Simulation summary

compound  system  theory  antimony–nitrogen distance for the bond that the reaction cleaves [Å]  bond order (Mayer) of the Sb–N bond broken on going from reactants to products  boron–hydrogen distance for the bond that the reaction cleaves [Å]  bond order (Mayer) of the B–H bond broken on going from reactants to products  Sb–H distance (bond formed in the reaction) [Å]  Mayer bond order of the Sb–H bond formed in the reaction
reactant complex of the gas-phase ligand exchange Sb(N(CH3)2)3 + BH3 → SbH(N(CH3)2)2 + BH2N(CH3)2  spin-zero state  ωB97X-D3(BJ)  2.15  0.64  1.23  0.90  2.66  0.06